orthorhombic GaNdO$_{3}$ by PBE0 => calculated band gap 6.16 eV; vs experiment: band gap = 3.8 eV (single crystal)
Au$_{5}$Cr$_{3}$ (Cmmm, orthorhombic) by DFT-PBEsol (remark: not the ground state) => longest distance from Cr to its first shell of neighbours 3.125 Å
V₄CrMo (Cmmm) by DFT-PBEsol (remark: without LO-TO splitting) => highest zone-center phonon frequency 311 cm-1
Zn$_{2}$Hg$_{3}$Mg$_{2}$Te$_{7}$ (R3m, rhombohedral), ε$_{biax}$ = -2.25% in the (10$\bar{1}$0) plane, all other strains zero by DFT-r2SCAN => mean distance to the nearest neighbour 2.708 Å, shortest distance from Zn to its first shell of neighbours 2.625 Å, longest distance from Zn to its first shell of neighbours 2.701 Å
C3H6S (P21/c) by rVV10 => formation energy -0.12 eV/atom
Mg$_{2}$Sr$_{2}$SiGe (Pmc2$_{1}$, orthorhombic), at the lattice parameters of Ba$_{2}$Mg$_{2}$SiGe by DFT-r2SCAN => mean distance to the nearest neighbour 3.024 Å, mean distance from the Sr site to its 16 nearest neighbours 3.714 Å
C$_{10}$H$_{9}$NO$_{2}$ (P2$_{1}$, monoclinic), at a pressure of 4 GPa by rVV10 => calculated band gap 2.48 eV
La2Ru4GeSb3 (P-4m2) by DFT-r2SCAN => formation energy -0.59 eV/atom
Ca2Pt2Al (Immm), -0.75% uniaxial strain along [001] by DFT (LDA) => density of states within about 0.2 eV of the Fermi level 0.416 states/eV per atom
Sc4Co3 (R-3m) by DFT-HSE06 => volume 16.7 Å³/atom
Cs$_{2}$SeS$_{2}$ (Cmc2$_{1}$, orthorhombic), ε_[001] = -1%, uniaxial by DFT-HSE06 => calculated band gap 2.23 eV
RuB (P-6m2), +0.8% uniaxial strain along [11-20] by DFT-PBEsol => density of states within about 0.2 eV of the Fermi level 0.276 states/eV per atom, mean Fermi velocity 6.607 10⁵ m/s, energy relative to the unstrained cell 0.917 meV/atom, uniaxial stress, positive in tension 3.721 GPa